Simulation summary

Si5Ge2CSn2 (space group #44) | DFT (PBEsol) (remark: doubtful: the cell and its end members may not have kept one structure) | alloy formation enthalpy from the Imm2 parent compounds Si5Ge3Sn2 and Si5C3Sn2 2.378 meV per atom